compound, system, method, remark, NQCC C_Q for Ga-71 [MHz]
amorphous InGaZnO4 (cooled at 270 K/ps), "Ga atom (bonded to 5 O; to 4 O without the defect; 3.52 Å from the defect) at an O vacancy holding two H (charge 0; as two H on metals; the missing O was bonded to 2 In and 2 Zn; nearest metals Zn at 1.8 Å, Zn at 2.0 Å, In at 2.2 Å, Ga at 3.4 Å and Ga at 3.5 Å)", HSE06 on r2SCAN geometries, "such values missed their lab check; a learned potential made the glass; includes a lasting rearrangement of the glass; the sign means little, as η is near 1", -14.4